First-principles data

Task: estimate the CCSD(T)//ωB97X-D3(BJ) result for dissociative ionization of gas-phase SiHBr3 by electron impact to give SiBr3⁺ + H + 2e⁻ (remark: not checked against measurements).
Answer: thermodynamic threshold (T = 0 K) 11.34 eV